Q: What does DFT (PBEsol) give for a (0001)-oriented D019 trinickel aluminide surface (8.1 Å thick film)?
A: The mean distance to the nearest neighbour is 2.449 Å, the distance between the film's outermost nuclei is 6.130 Å and the shortest distance between two atoms is 2.437 Å.

Q: What does r2SCAN meta-GGA give for the (100) surface of CoVO4 (space group Cmcm) (8.1 Å film)?
A: The mean distance to the nearest neighbour is 1.735 Å, the distance between the film's outermost nuclei is 7.826 Å and the shortest distance between two atoms is 1.657 Å.

Task: estimate the r2SCAN meta-GGA result for the (10-10) surface of MgRh2 (space group P63/mmc) (8.8 Å film).
Answer: mean distance to the nearest neighbour 2.619 Å, distance between the film's outermost nuclei 7.494 Å and shortest distance between two atoms 2.432 Å

Q: What does r2SCAN meta-GGA give for the (11-20) surface of Mg2Pd4In3 (space group P-3m1) (6.8 Å film)?
A: The mean distance to the nearest neighbour is 2.701 Å, the distance between the film's outermost nuclei is 5.259 Å and the shortest distance between two atoms is 2.614 Å.

Q: What does DFT (PBEsol) give for the (100) surface of U2Pd2Sn (space group P4/mbm) (3.7 Å film)?
A: The mean distance to the nearest neighbour is 2.738 Å, the distance between the film's outermost nuclei is 2.748 Å and the shortest distance between two atoms is 2.608 Å.

Q: What does r2SCAN meta-GGA give for a (100)-oriented RuSn2 surface (space group No. 140) (6.4 Å thick film)?
A: The mean distance to the nearest neighbour is 2.646 Å, the distance between the film's outermost nuclei is 4.512 Å and the shortest distance between two atoms is 2.630 Å.

Task: estimate the r2SCAN meta-GGA result for a (001)-oriented Zr2Ni7 surface (space group No. 12) (17.9 Å thick film).
Answer: mean distance to the nearest neighbour 2.445 Å, distance between the film's outermost nuclei 15.99 Å and shortest distance between two atoms 2.325 Å

Task: estimate the r2SCAN meta-GGA result for the (100) surface of NbWGe2Si2 (space group C2/m) (16.3 Å film).
Answer: mean distance to the nearest neighbour 2.612 Å, distance between the film's outermost nuclei 14.93 Å and shortest distance between two atoms 2.486 Å

Task: estimate the HSE06 hybrid DFT result for the (001) surface of CuPdBiSe3 (space group P212121) (20.0 Å film).
Answer: mean distance to the nearest neighbour 2.460 Å, distance between the film's outermost nuclei 18.19 Å and shortest distance between two atoms 2.335 Å

Task: estimate the r2SCAN meta-GGA result for a (11-20)-oriented Y4SnC2Bi surface (space group No. 187) (3.6 Å thick film).
Answer: mean distance to the nearest neighbour 2.487 Å, distance between the film's outermost nuclei 1.792 Å and shortest distance between two atoms 2.263 Å

Task: estimate the r2SCAN meta-GGA result for the (110) surface of MgAg2Zn (space group Fm-3m) (6.8 Å film).
Answer: mean distance to the nearest neighbour 2.751 Å, distance between the film's outermost nuclei 5.023 Å and shortest distance between two atoms 2.711 Å

Task: estimate the HSE06 hybrid DFT result for the (010) surface of Ga4AlAsSb4 (space group Cm) (8.5 Å film).
Answer: mean distance to the nearest neighbour 2.567 Å, distance between the film's outermost nuclei 7.106 Å and shortest distance between two atoms 2.437 Å

Task: estimate the r2SCAN meta-GGA result for a (001)-oriented RuZnO4 surface (space group No. 13) (5.0 Å thick film).
Answer: mean distance to the nearest neighbour 1.792 Å, distance between the film's outermost nuclei 4.239 Å and shortest distance between two atoms 1.748 Å

Task: estimate the DFT (PBEsol) result for the (100) surface of chromium diarsenide (CrAs2) (space group No. 12) (7.6 Å thick film).
Answer: mean distance to the nearest neighbour 2.443 Å, distance between the film's outermost nuclei 6.115 Å and shortest distance between two atoms 2.398 Å

Q: What does r2SCAN meta-GGA give for the (10-11) surface of Y4SeS2 (space group R-3m) (6.6 Å film)?
A: The mean distance to the nearest neighbour is 2.693 Å, the distance between the film's outermost nuclei is 6.400 Å and the shortest distance between two atoms is 2.623 Å.

Task: estimate the r2SCAN meta-GGA result for a (11-20)-oriented Ta3Ru4Al surface (space group No. 166) (4.4 Å thick film).
Answer: mean distance to the nearest neighbour 2.536 Å, distance between the film's outermost nuclei 2.269 Å and shortest distance between two atoms 2.474 Å

Task: estimate the r2SCAN meta-GGA result for a (100)-oriented Mg5Sc3 surface (space group No. 139) (7.5 Å thick film).
Answer: mean distance to the nearest neighbour 3.042 Å, distance between the film's outermost nuclei 5.264 Å and shortest distance between two atoms 2.979 Å

Q: What does r2SCAN meta-GGA give for a (110)-oriented ordered HgS0.5Se0.5 surface (space group No. 122) (10.6 Å thick film)?
A: The mean distance to the nearest neighbour is 2.551 Å, the distance between the film's outermost nuclei is 8.982 Å and the shortest distance between two atoms is 2.488 Å.

Task: estimate the r2SCAN meta-GGA result for a (010)-oriented Ni2GaS3 surface (space group No. 9) (5.4 Å thick film).
Answer: mean distance to the nearest neighbour 2.199 Å, distance between the film's outermost nuclei 4.175 Å and shortest distance between two atoms 2.138 Å

Task: estimate the r2SCAN meta-GGA result for a (11-20)-oriented BaLaAl2Ge2 surface (space group No. 164) (6.4 Å thick film).
Answer: mean distance to the nearest neighbour 2.791 Å, distance between the film's outermost nuclei 4.978 Å and shortest distance between two atoms 2.475 Å

Q: What does r2SCAN meta-GGA give for a (100)-oriented PtTe5 surface (space group No. 10) (10.2 Å thick film)?
A: The mean distance to the nearest neighbour is 2.737 Å, the distance between the film's outermost nuclei is 8.366 Å and the shortest distance between two atoms is 2.667 Å.

Task: estimate the DFT (PBEsol) result for a (010)-oriented CoNiTe4 surface (space group No. 12) (5.7 Å thick film).
Answer: mean distance to the nearest neighbour 2.463 Å, distance between the film's outermost nuclei 3.999 Å and shortest distance between two atoms 2.414 Å

Task: estimate the r2SCAN meta-GGA result for the (11-20) surface of Hf4GaGeC2 (space group P-6m2) (8.2 Å film).
Answer: mean distance to the nearest neighbour 2.298 Å, distance between the film's outermost nuclei 6.571 Å and shortest distance between two atoms 2.125 Å

Task: estimate the r2SCAN meta-GGA result for a (001)-oriented Ti3Zn2O surface (space group No. 213) (6.7 Å thick film).
Answer: mean distance to the nearest neighbour 2.162 Å, distance between the film's outermost nuclei 5.963 Å and shortest distance between two atoms 1.898 Å

Task: estimate the r2SCAN meta-GGA result for the (100) surface of LaIrRhAs2 (space group P4/nmm) (6.5 Å film).
Answer: mean distance to the nearest neighbour 2.559 Å, distance between the film's outermost nuclei 4.761 Å and shortest distance between two atoms 2.364 Å

Task: estimate the r2SCAN meta-GGA result for a (100)-oriented Ta3WMo surface (space group No. 12) (13.1 Å thick film).
Answer: mean distance to the nearest neighbour 2.686 Å, distance between the film's outermost nuclei 11.58 Å and shortest distance between two atoms 2.558 Å

Q: What does r2SCAN meta-GGA give for a (101)-oriented Hf2Ni2Sn surface (space group No. 136) (9.7 Å thick film)?
A: The mean distance to the nearest neighbour is 2.557 Å, the distance between the film's outermost nuclei is 7.965 Å and the shortest distance between two atoms is 2.479 Å.

Q: What does r2SCAN meta-GGA give for a (010)-oriented Pd8Zn3P2 surface (space group No. 65) (12.7 Å thick film)?
A: The mean distance to the nearest neighbour is 2.393 Å, the distance between the film's outermost nuclei is 12.27 Å and the shortest distance between two atoms is 2.276 Å.

Task: estimate the r2SCAN meta-GGA result for a (11-20)-oriented KIrS2 surface (space group No. 160) (12.9 Å thick film).
Answer: mean distance to the nearest neighbour 2.519 Å, distance between the film's outermost nuclei 12.38 Å and shortest distance between two atoms 2.251 Å

Task: estimate the HSE06+D3 result for a 2D form of AsSe2 (space group No. 12) (2L).
Answer: mean distance to the nearest neighbour 2.358 Å, height between the outermost atoms 8.514 Å and mean spacing of the layers 5.462 Å

Q: What does DFT (PBEsol) give for a (110)-oriented GdRhSi surface (space group No. 62) (7.3 Å thick film)?
A: The mean distance to the nearest neighbour is 2.505 Å, the distance between the film's outermost nuclei is 6.683 Å and the shortest distance between two atoms is 2.310 Å.

Q: What does r2SCAN meta-GGA give for the (11-20) surface of potassium iododichloride (KICl2) (space group No. 194) (7.5 Å thick film)?
A: The mean distance to the nearest neighbour is 2.701 Å, the distance between the film's outermost nuclei is 4.882 Å and the shortest distance between two atoms is 2.564 Å.